{"formula": "amorphous SiO₂ slab with a surface OH density of 4.1 nm⁻² after a single ligand exchange between Mo(NMe2)4 and O-H* giving O-Mo(NMe2)3* and Me2NH", "case": "reaction Mo(NMe2)3* + H2 → MoH(NMe2)2* + HNMe2, lateral cell area: 1.45 nm²", "xc": "r2SCAN+rVV10", "remark": "a structure isn't fully relaxed; one patch of a glass that a learned potential made; the slab has a lower form", "length of the new Mo-H bond in the product [Å]": 1.70}